Simulation summary

Calculations on Na4Pt7Tl2 (R-3m) (no spin) with DFT (r2SCAN) yield a D_calc of 12.89 g/cm^3, a cohesive energy of 4.00 eV per atom and a DOS(E_F) of 0.56 per eV per atom.

With r2SCAN+U, we obtain for CoF₃ (cobalt trifluoride) (C2/m) a D_calc of 3.79 g/cm^3 and a ΔE vs. competing phases of 7 meV/atom. In experiments on CoF3 (hexagonal, R-3c), the density is 3.88 g/cm³.

With DFT-PBE, we obtain for BaLu2S2I4 (C2/m) a D_calc of 5.07 g/cm^3, a ΔE vs. competing phases of 130 meV/atom and a cohesive energy of 4.05 eV per atom.

Calculations on ThCe₂Br₁₀ (I4/mmm) with r2SCAN+U yield a D_calc of 4.89 g/cm^3 and a ΔE vs. competing phases of 68 meV/atom.

With DFT (r2SCAN), we obtain for Cd₃Sc (P6₃/mmc) a D_calc of 7.52 g/cm^3, a ΔE vs. competing phases of -26 meV/atom, a cohesive energy of 2.05 eV per atom and a DOS(E_F) of 0.55 per eV per atom.

Calculations on Rb2HgPdCl6 (I4/mmm) with r2SCAN+rVV10 yield a D_calc of 4.12 g/cm^3, a ΔE vs. competing phases of 20 meV/atom and a cohesive energy of 2.89 eV per atom.

Calculations on Fe₄K₄O₇Cl₂ (P3̄) with DFT-PBE yield a D_calc of 2.65 g/cm^3, a ΔE vs. competing phases of 31 meV/atom and a cohesive energy of 4.35 eV per atom.

With DFT-PBE, we obtain for antiperovskite PtMn₃N a D_calc of 10.37 g/cm^3, a ΔE vs. competing phases of -37 meV/atom, a cohesive energy of 4.90 eV per atom and a DOS(E_F) of 0.62 per eV per atom.